Computed values

Formula	Space group	System	Method	Remark	Surface energy [J/m²]
β-SbO2	C2/c, No. 15	(001) surface plane, 6.5 Å thin film	WC	doubtful: it includes the strain energy of another functional's geometry	1.49